Calculated properties

According to r2SCAN+rVV10, with faces that a learned potential relaxed and DFT didn't, clathrate-I Ge15P8Te4 (face: (1 0 0)) has a formation energy of a 5 nm particle, from slabs that a learned potential relaxed and DFT didn't of 0.104 eV per atom.